Computed values

ZnGa2SiO6 [I4/m] by DFT-LDA -> density 5.518 g/cm³, mean distance to the nearest neighbour 1.786 Å, lattice constant a 5.503 Å, lattice constant c 6.538 Å, mean distance from the Ga site to its 4 nearest neighbours 2.019 Å
cubic perovskite PbZrO3 by DFT (PBE) (remark: doubtful) -> density 7.829 g/cm³; vs experiment: density 7.9826 g/cm³ (cubic perovskite, 520 K, X-ray density from lattice constant)